tetragonal CaRuIrSi2 [#119] by DFT-PBEsol => B0 142 GPa